Crystal; Symmetry; Case; Method; Result
SrPdSn; P-62m; -; DFT (LDA); density of states within about 0.4 eV of the Fermi level 0.500 states/eV per atom
ordered Sn0.6Si0.2Ge0.2; Imm2; -; N12; density of states within about 0.4 eV of the Fermi level 0.101 states/eV per atom
Fe4Pt5Ni4; P-1; -; r2SCAN+rVV10; "density of states within about 0.4 eV of the Fermi level 0.652 states/eV per atom; spin polarisation near the Fermi level -57.35 %; largest spin moment on one atom 3.346 μB"
LaAuAgGe2; I-4m2; Ni substituting for Au, 11.1% Ni; r2SCAN+rVV10; density of states within about 0.4 eV of the Fermi level 0.284 states/eV per atom
SrPt2O6; P-31m; neutral O monovacancy (VO), 27-atom cell; DFT-PBEsol; density of states within about 0.4 eV of the Fermi level 0.751 states/eV per atom
Nb4Si4Bi3Sb; I4mm; -; SG4; density of states within about 0.4 eV of the Fermi level 0.306 states/eV per atom
Ni6GeTe2; I4mm; Se substituting for Te (8-fold site), 1 in 8; DFT (r2SCAN); density of states within about 0.4 eV of the Fermi level 0.646 states/eV per atom
ordered Zr0.5Ti0.5Pd; P4/mmm; -; r2SCAN+SOC; density of states within about 0.4 eV of the Fermi level 0.955 states/eV per atom
ZrTa3C4; Pmmm; -; rev-vdW-DF2; density of states within about 0.4 eV of the Fermi level 0.317 states/eV per atom
HfTa2Nb3C6; P3m1; N substituting for C (site 5 of 6), 1 in 24; BEEF-vdW; density of states within about 0.4 eV of the Fermi level 0.312 states/eV per atom
Fe4CoNi3B4; Amm2; neutral H interstitial defect (H(i)), 36-atom cell; hybrid DFT (HSE06); "density of states within about 0.4 eV of the Fermi level 0.264 states/eV per atom; spin polarisation near the Fermi level -27.18 %; net spin moment of the cell 36.64 μB; largest spin moment on one atom 2.831 μB"
TiPt6Ga; P4/mmm; neutral N interstitial defect (N(i)), 32-atom cell; DFT-PBEsol; density of states within about 0.4 eV of the Fermi level 0.503 states/eV per atom
Hf4GeC2Bi; P-6m2; -; DFT (r2SCAN); density of states within about 0.4 eV of the Fermi level 0.397 states/eV per atom
NbSnS3Se; P3m1; -; vdW-DF-cx; density of states within about 0.4 eV of the Fermi level 0.356 states/eV per atom
Sc3ZnGa2; P4/mmm; neutral Ga monovacancy (VGa), 24-atom cell; DFT (r2SCAN); density of states within about 0.4 eV of the Fermi level 0.616 states/eV per atom
BaAu2Al3; C2/m; -; DFT-PBEsol; density of states within about 0.4 eV of the Fermi level 0.430 states/eV per atom